Q: What does r2SCAN+rVV10 with HSE06 band edges give for the Li_Zn defect in defect chalcopyrite ZnGa2Te4?
A: The (0/-1) thermodynamic transition level above the valence band edge is 0.05 eV and the (0/-1) thermodynamic transition level below the conduction band edge is 1.76 eV.

Q: What does hybrid DFT (HSE06) give for interstitial Cu in o'-P2O5 (space group Pnma) (remark: further charges may be stable)?
A: The (+2/+1) thermodynamic transition level above the valence band edge is 1.84 eV, the (+2/+1) thermodynamic transition level below the conduction band edge is 5.59 eV, the (+1/-1) thermodynamic transition level above the valence band edge is 4.96 eV and the (+1/-1) thermodynamic transition level below the conduction band edge is 2.47 eV.

Q: What does PBE0 give for the F_O–H_i pair in monoclinic ZrO2 (space group No. 14) (remark: at or just beyond a band edge in HSE06)?
A: The (0/-2) thermodynamic transition level above the valence band edge is 5.69 eV and the (0/-2) thermodynamic transition level below the conduction band edge is 0.28 eV.

Q: What does DD-RSH-CAM give for the As_Se defect in NaCl-type CaSe?
A: The (+3/+1) thermodynamic transition level above the valence band edge is 0.31 eV, the (+3/+1) thermodynamic transition level below the conduction band edge is 3.30 eV, the (+1/0) thermodynamic transition level above the valence band edge is 0.71 eV, the (+1/0) thermodynamic transition level below the conduction band edge is 2.90 eV, the (0/-1) thermodynamic transition level above the valence band edge is 1.49 eV and the (0/-1) thermodynamic transition level below the conduction band edge is 2.12 eV.

Q: What does r2SCAN with HSE06 band edges give for the Al_Hf defect in rhombohedral BaHf(BO3)2 (space group No. 167) (remark: further charges may be stable)?
A: The (0/-1) thermodynamic transition level above the valence band edge is 1.51 eV and the (0/-1) thermodynamic transition level below the conduction band edge is 5.08 eV.

Q: What does PBE0 give for the v_Hf–v_O pair in monoclinic ordered Hf0.5Zr0.5O2 (space group No. 7) (chemically ordered alloy) (remark: v_Hf–v_O(-4) may not be converged; v_Hf–v_O(-6) may not be converged)?
A: The (-4/-6) thermodynamic transition level above the valence band edge is 5.93 eV.

Task: estimate the r2SCAN+rVV10 with HSE06 band edges result for the v_C defect in monoclinic C9H7NO4Zn (space group No. 15) (on the 8f position with (x, y, z) = (0.22, 0.28, 0.77)) (remark: further charges may be stable).
Answer: (+2/0) thermodynamic transition level above the valence band edge 1.57 eV and (+2/0) thermodynamic transition level below the conduction band edge 3.12 eV

Task: estimate the hybrid DFT (HSE06) result for the Si_Al–v_O pair in α-Al2O3 (remark: Si_Al–v_O can rearrange into a lower defect).
Answer: (+3/+2) thermodynamic transition level above the valence band edge 3.07 eV, (+3/+2) thermodynamic transition level below the conduction band edge 5.03 eV, (+2/+1) thermodynamic transition level above the valence band edge 3.38 eV, (+2/+1) thermodynamic transition level below the conduction band edge 4.72 eV, (+1/-1) thermodynamic transition level above the valence band edge 6.29 eV and (+1/-1) thermodynamic transition level below the conduction band edge 1.82 eV